Task: estimate the r²SCAN+rVV10 result for rock-salt-structured MgO with Mg-site Be substitution (1 in 16 f.u.) ((001) film at +1% biaxial strain, space group Cm) (remark: not checked against measurements).
Answer: effective coordination number of Be 3, maximum atomic displacement of Be relative to its ideal position 0.62 Å and maximum atomic displacement of O relative to its ideal position 0.15 Å

Task: estimate the r²SCAN+rVV10 result for P42/nmc tetragonal Hf0.5Zr0.5O2, Be on 3.12% of cation sites, compensating O vacancies on 1.56% of O sites (clamped to the polar phase's (111) plane at 0% biaxial strain, in its own lowest orientation, one quasi-random Zr16Hf15BeO63 cell) (remark: the tetragonal cell is distorted, and is tetragonal only on average).
Answer: effective coordination number of Be 3.8, average bond length of Be 1.660 Å, effective coordination number of Hf 6.6, average bond length of Hf 2.131 Å, effective coordination number of Zr 6.6 and average bond length of Zr 2.147 Å